Computed values

At the DFT-r2SCAN level, the 12 O atoms (those within 4 Å of the defect) at an O vacancy (charge +2; the missing O was bonded to 4 Ga; nearest metals Ga at 2.1 Å, Ga at 2.1 Å, Ga at 2.1 Å, Ga at 2.2 Å and Ga at 3.3 Å) in a-InGaO (In:Ga = 1:2) (remark: not checked against measurements; a learned potential made the glass; without the cell's charged background, about 0.2 eV higher per unit of positive charge) shows a mean initial-state chemical shift in O 1s binding energy with respect to the same sites in the defect-free host of 0.27 eV. According to transition-state theory on r2SCAN+rVV10, the reaction O-H* + MoCl5 → O-MoCl4* + HCl at a full inhibitor layer of (dimethylamino)trimethylsilane (bound by SiMe3(NMe2) + H* → SiC3H9* + C2H7N; 2.7 per nm²) on OH-terminated a-WO3 (4.1 OH/nm²) as a model for tungsten native oxide (1.46 nm² surface unit cell, gas-phase pressure of 10 Pa) (remark: not checked against measurements; a product has no bond to the surface, and might desorb; a surface atom is drawn up, over an unknown barrier; from a constrained structure, not a true saddle; its electronic state is in doubt; may be too low, as electrons probably enter the slab's coarsely sampled conduction band; one patch of a glass that a learned potential made; the true top may be higher; with estimated vibrations) has a common logarithm of the net per-site reaction rate in s⁻¹ at 250 °C, competition from other reactions ignored of -20.2, a common logarithm of the net per-site reaction rate in s⁻¹ at 400 °C, competition from other reactions ignored of -15.8 and a common logarithm of the net per-site reaction rate in s⁻¹ at 550 °C, competition from other reactions ignored of -12.9. At the DFT-PBEsol level, rutile TiO2 with 1 La for Ti and 1 V for Ti in 8 formula units (lowest arrangement found, stress-free, space group P1, the ideal rutile cell's axes a ≤ b) (remark: not checked against measurements; the rutile cell is partly reconstructed; undoped rutile TiO2 comes out much too soft; includes local shifts around the defects) shows a site-averaged Ti polar displacement δa of 0.046 Å, a site-averaged Ti polar displacement δb of 0.042 Å and a mean Ti polar displacement along the c axis of 0.044 Å. At the harmonic transition-state theory on RPBE//rev-vdW-DF2 level, the reaction SiCl2F2(a) → SiCl2F(a) + F(a) on IrSi(011), Si termination, b < a < c axis convention (remark: further bonds break past the saddle; the reactant is unbound in this method, so this means little) shows a log10 kf(200 °C) in s⁻¹ of 1.0, a log10 kf(300 °C) in s⁻¹ of 2.9 and a log10 kf(400 °C) in s⁻¹ of 4.3.